{"compound": "Fe₃Rh₄Ir₂", "space_group": "C2/m", "method": "DFT-r2SCAN", "distance between the nearest iron and rhodium atoms [Å]": 2.62, "distance between the nearest iron and iridium atoms [Å]": 2.63}
{"compound": "RbK2LiH4", "space_group": "Cmcm", "method": "DFT-HSE06", "calculated direct band gap [eV]": 4.37, "calculated band gap including spin-orbit coupling [eV]": 4.34}
{"compound": "KSb₂Se₄", "space_group": "P1̄", "method": "r2SCAN+rVV10", "atomic volume [A^3/atom]": 29}
{"compound": "SrGa4Sn2", "space_group": "C2/c", "system": "119Sn Mössbauer spectrum", "method": "DFT-r2SCAN", "δ(Sn) relative to CaSnO₃ or SnO₂ [mm/s]": 2.34, "Sn Mössbauer ΔEQ [mm/s]": 1.45, "principal EFG component Vzz at the Sn site [×10²¹ V/m²]": -17.3, "EFG asymmetry parameter η at the Sn site": 0.19}
{"compound": "BiSn₂S₄", "space_group": "R3̄m", "method": "r2SCAN+rVV10", "principal EFG component Vzz at the Bi site [×10²¹ V/m²]": 3.16, "EFG asymmetry parameter η at the Bi site": 0.00, "magnitude of e²qQ/h at the Bi site [MHz]": 32.3, "maximum bismuth nuclear quadrupole resonance (NQR) frequency [MHz]": 5.38, "principal EFG component Vzz at the Sn site [×10²¹ V/m²]": -1.84, "EFG asymmetry parameter η at the Sn site": 0.00}
{"compound": "CsScSnF₆", "space_group": "P3", "method": "DFT-r2SCAN", "electron effective mass [mₑ]": 1.50}
{"compound": "Pb₃Pa₂Se₈", "space_group": "C2/m", "method": "r2SCAN+rVV10", "avg. Bader charge (Pb) [e]": 0.96, "avg. Bader charge (Pa) [e]": 2.13, "avg. Bader charge (Se) [e]": -0.89}
{"compound": "CsEuAg2Te4", "space_group": "P4mm", "method": "r2SCAN+rVV10", "enthalpy of formation [eV atom⁻¹]": -0.8}
{"compound": "La₄CoRu", "space_group": "P2₁/c", "system": "99Ru Mössbauer spectrum", "method": "DFT-r2SCAN", "ruthenium isomer shift referenced to metallic ruthenium [mm/s]": 0.36, "eQV_zz(Ru) [mm/s]": -0.29, "principal EFG component Vzz at the Ru site [×10²¹ V/m²]": -3.76, "EFG asymmetry parameter η at the Ru site": 0.73}
{"compound": "ScPdSn₂", "space_group": "I4/mmm", "method": "DFT-r2SCAN", "Sc 3d electron count per atom (filled states)": 1.9, "EF-referenced center of mass of the occupied Sc 3d partial DOS [eV]": -2.21, "Pd 4d electron count per atom (filled states)": 9.4, "EF-referenced center of mass of the occupied Pd 4d partial DOS [eV]": -3.42, "Sn 5s electron count per atom (filled states)": 1.5, "EF-referenced center of mass of the occupied Sn 5s partial DOS [eV]": -7.47}
{"compound": "La₅Zn₂Sn", "space_group": "I4/mcm", "method": "DFT-r2SCAN", "avg. Bader charge (La) [e]": 0.96, "avg. Bader charge (Zn) [e]": -1.43, "avg. Bader charge (Sn) [e]": -1.95}
{"compound": "CaCoF₄", "space_group": "I4/mcm", "method": "r2SCAN+U", "principal EFG component Vzz at the Ca site [×10²¹ V/m²]": 0.117, "EFG asymmetry parameter η at the Ca site": 0.00, "magnitude of e²qQ/h at the Ca site [MHz]": 0.115, "maximum calcium nuclear quadrupole resonance (NQR) frequency [MHz]": 0.025, "principal EFG component Vzz at the Co site [×10²¹ V/m²]": 7.69, "EFG asymmetry parameter η at the Co site": 0.07}
{"compound": "K₆Cu₂O₅", "space_group": "C2/m", "method": "DFT-r2SCAN", "conduction-band density-of-states effective mass [mₑ]": 14, "conduction-band effective DOS at room temperature [per cm³]": 1.4e+21, "E(next same-spin CB) − E(lowest CB) [eV]": 0.00, "effective mass (holes) [mₑ]": 3.8, "density of states effective mass of holes [mₑ]": 10, "Nv at room temperature [per cm³]": 8.4e+20}
{"compound": "LaRuIn", "space_group": "C2/m", "method": "DFT-r2SCAN", "ρλ figure of merit along the worst transport axis [×10⁻¹⁶ Ω m²]": 51.8}
{"compound": "C8H6Br2O2", "space_group": "P21/c", "method": "r2SCAN+rVV10", "distance between the nearest hydrogen and oxygen atoms [Å]": 1.01, "distance between the nearest carbon and hydrogen atoms [Å]": 1.08, "distance between the nearest carbon and oxygen atoms [Å]": 1.23, "distance between nearest carbon atoms [Å]": 1.38, "distance between the nearest carbon and bromine atoms [Å]": 1.95}
{"compound": "LaYCo", "space_group": "P21/m", "method": "DFT-r2SCAN", "CIE 1976 lightness": 77, "color coordinate a*": 0.00, "CIELAB b*": 0.00, "C*": 1}